Q: What does DD-RSH-CAM give for the v_O defect in barium neodymium gallium oxide BaNdGaO₄ (P2₁2₁2₁, #19) (Wyck. 4a, frac. coords. 0.24 0.45 0.3) (remark: further charges may be stable; 4f levels left out)?
A: The (0/2+) thermodynamic transition level above the valence band edge is 4.37 eV and the (0/2+) thermodynamic transition level below the conduction band edge is 2.38 eV.

Q: What does HSE06 hybrid DFT give for the (011) surface plane of Sr(VO)₂(AsO₄)₂ (P2₁2₁2₁, #19) (terminated by OAs (out of OAs₂) over 2 O (out of O₅As) and OAs, from the bulk band edges)?
A: The valence band maximum below the vacuum level is 7.8 eV.

Q: What does r2SCAN+rVV10 give for the (0001) surface plane of strontium cadmium arsenide SrCd₂As₂ (P3̄m1, #164) (terminated by Cd over As)?
A: The isotropic surface stress f (tensile positive) is 0.4 N/m.

Q: What does r2SCAN+rVV10 with HSE06 band edges give for the P_S defect in anorpiment (diarsenic trisulfide) (Wyckoff site 2i, x = 0.31, y = 0.78, z = 0.62)?
A: The photoluminescence linewidth at 300 K for recombination of a conduction-band electron with the defect in charge state 0 is 0.32 eV.

Q: What does HSE06 hybrid DFT give for N_O–P_Si in zircon-type hafnium orthosilicate (remark: N_O–P_Si(+6) may not be converged; the host may rearrange around N_O–P_Si(+6); shallow levels aren't counted)?
A: The upper limit of the stable charge-state range is 6 e.

Task: estimate the r2SCAN with HSE06 band edges result for O on F's site in KBi4F13 (I-4) (site 2c at 0 0.5 0.25, in the growth that favours it most) (remark: further charges may be stable).
Answer: defect formation energy with EF halfway between the VBM and CBM 0.07 eV

Q: What does r2SCAN meta-GGA give for the neutral v_Pd defect in nickel palladium silicide Ni₇PdSi₈ (P1̄, #2) (Pd-rich chemical potentials)?
A: The defect formation enthalpy ΔHf is 2.0 eV.

Q: What does r2SCAN+U give for the (100) surface plane of NiFeO(PO₄) (Pnma, #62) (terminated by O over FeO₂P)?
A: The sphere-integrated magnetisation of the outermost iron atoms is 3.76 μB and the sphere-integrated magnetisation of the outermost nickel atoms is 1.64 μB.